Q: What does an estimate of Ce³⁺'s light (r2SCAN+U ΔSCF and a learned potential's force constants) give for CaGeN2 in R-3m, no. 166?
A: The predicted Stokes shift ΔS of the Ce³⁺ activator is 0.26 eV and the estimated FWHM of each of the two Ce³⁺ emission bands at 300 K is 224 meV.